Simulation summary

| compound | symmetry | case | theory | result |
|---|---|---|---|---|
| Mn4GeSe2 | I4/mmm | - | hybrid DFT (HSE06) | calculated Eg (direct) 1.58 eV |
| FeRuO4 | I41md | - | r²SCAN+U | calculated Eg (direct) 0.33 eV |
| LiBe4H4(BH4)5 | P-4 | - | DFT (r2SCAN) | calculated Eg (direct) 6.55 eV |
| Co2V2O7 | Fdd2 | - | r²SCAN+U | calculated Eg (direct) 2.24 eV |
| K2NbAs2 | Ibam | - | DFT (r2SCAN) | calculated Eg (direct) 0.46 eV |
| HgCrO4 | Cmcm | - | hybrid DFT (HSE06) | calculated Eg (direct) 2.73 eV; calculated band-gap energy (incl. SOC) 2.69 eV |
| YTi3N5 | P63/mmc | - | DFT (r2SCAN) | calculated Eg (direct) 1.41 eV |
| La2TcO5 | P21/c | - | hybrid DFT (HSE06) | calculated Eg (direct) 3.14 eV; crystal density 7.16 g/cm^3; E_compound − E_competing phases -5 meV atom⁻¹ |
| FeF3 | C2 | - | r²SCAN+U | calculated Eg (direct) 0.52 eV |
| Gd2Si2O7 | Pnma | - | hybrid DFT (HSE06) | calculated Eg (direct) 6.87 eV; calculated band-gap energy (incl. SOC) 6.74 eV |
| Y2TiS5 | Pnma | no spin | r²SCAN+rVV10 | calculated Eg (direct) 1.14 eV |
| GeTcO4 | Cmmm | - | hybrid DFT (HSE06) | calculated Eg (direct) 2.73 eV; crystal density 6.40 g/cm^3; E_compound − E_competing phases 25 meV atom⁻¹ |
| CoSnWO6 | P-421m | - | r²SCAN+U+rVV10 | calculated Eg (direct) 2.86 eV |
| Ac3BiTe3 | R3c | - | hybrid DFT (HSE06) | calculated Eg (direct) 1.13 eV |
| B5C2 | C2/c | - | hybrid DFT (HSE06) | calculated Eg (direct) 3.97 eV |
| Al2O(P2O7) | C2/c | - | hybrid DFT (HSE06) | calculated Eg (direct) 6.89 eV |
| Cd2AsSe4F | P1 | - | r²SCAN+rVV10 | calculated Eg (direct) 0.99 eV |
| CrTe | P42/mmc | - | DFT (r2SCAN) | calculated Eg (direct) 0.73 eV |
| BeAlBON2 | R3m | - | hybrid DFT (HSE06) | calculated Eg (direct) 7.94 eV |
| Ag5S3 | P21/m | spin-restricted | r²SCAN+rVV10 | calculated Eg (direct) 1.45 eV |
| Cu3GaSe3 | Cm | - | hybrid DFT (HSE06) | calculated Eg (direct) 0.18 eV |
| Ca2TiSe4 | C2/m | - | DFT (r2SCAN) | calculated Eg (direct) 0.56 eV |
| KCu2Cl4F | P21/m | - | DFT (r2SCAN) | calculated Eg (direct) 1.12 eV |
| Ag2RhSiSe5 | C2/m | - | HSE06+D3 | calculated Eg (direct) 1.51 eV; crystal density 6.26 g/cm^3 |